When KSmTe2 [R-3m] is calculated with MS-PBEl, the DOS near EF (about ±0.2 eV) is 1.097 states/eV per atom, the mean magnitude of the group velocity on the Fermi surface is 1.126 10⁵ m/s, the electron spin polarization in an energy window around EF is 96.78 % and the largest local magnetic moment (spin contribution) is 5.235 μ_B. When NiCu [P3m1, trigonal] (at 2 GPa) is calculated with WC, the DOS near EF (about ±0.2 eV) is 1.135 states/eV per atom, the mean magnitude of the group velocity on the Fermi surface is 2.525 10⁵ m/s, the electron spin polarization in an energy window around EF is -59.79 % and the largest local magnetic moment (spin contribution) is 0.432 μ_B. When MgGe2 [R-3m, rhombohedral] is calculated with r2SCAN-L, the DOS near EF (about ±0.2 eV) is 0.250 states/eV per atom and the mean magnitude of the group velocity on the Fermi surface is 7.217 10⁵ m/s. When CuIn2Bi [R3m, rhombohedral] (+2.4% equibiaxial strain in (0001)) is calculated with PBEsol, the DOS near EF (about ±0.2 eV) is 0.417 states/eV per atom, the mean magnitude of the group velocity on the Fermi surface is 9.284 10⁵ m/s and the ⟨σ∥⟩ (tension positive) is 1.333 GPa. We ran r2SCAN on Pd6TlSb [P4/mmm, tetragonal] and found that its DOS near EF (about ±0.2 eV) is 0.347 states/eV per atom. We ran HISS on LaGe [Cmcm] and found that its DOS near EF (about ±0.2 eV) is 0.590 states/eV per atom, its mean magnitude of the group velocity on the Fermi surface is 3.945 10⁵ m/s, its arithmetic mean of the Voigt and Reuss shear moduli is 48.67 GPa, its E_Hill is 119.1 GPa, its νH is 0.223 and its longitudinal wave speed cL in a polycrystal is 4.570 km/s. When MoNi3 [Pmmm, orthorhombic] is calculated with optB88-vdW, the DOS near EF (about ±0.2 eV) is 1.108 states/eV per atom, the mean magnitude of the group velocity on the Fermi surface is 2.763 10⁵ m/s and the structural energy difference relative to the Pmmn form is 86.13 meV atom⁻¹. When AgIn5 [Cmmm] (+1.6% biaxial strain in the (100) plane) is calculated with r2SCAN, the DOS near EF (about ±0.2 eV) is 0.413 states/eV per atom, the strain energy Es is 2.542 meV atom⁻¹ and the ⟨σ∥⟩ (tension positive) is 0.910 GPa.